When Cd3BeS2Se2 (space group P3m1) is calculated with RPBE, the mh* (harmonic average over directions) is 0.427 m_e.